{"compound": "PtAl", "space_group": "C2/m", "method": "r²SCAN", "minimum distance from Pt to any other atom [Å]": 2.565}